Simulation summary

- TaCl₅* + Si* → TaCl₄* + SiCl* on Si-terminated TaSi₂(10-12): rev-vdW-DF2 (remark: the barrier may be far too high, as the path may not begin at the reactant's lowest pose) Ta-Cl distance in the transition state (breaking bond) 2.44 Å, Cl-Si distance in the transition state (forming bond) 2.75 Å, magnitude of the transition state's imaginary frequency (rigid slab) 31 cm-1, net Bader charge on the adsorbate in the transition state -1.04 e, zero-point correction to the forward barrier -0.03 eV
- the reaction TaCl4* → TaCl3* + Cl* on N-terminated ε-TaN(10-11): rev-vdW-DF2 Ta-Cl distance in the transition state (breaking bond) 3.22 Å, magnitude of the transition state's imaginary frequency (rigid slab) 38 cm-1, net Bader charge on the adsorbate in the transition state -0.60 e, zero-point correction to the forward barrier -0.01 eV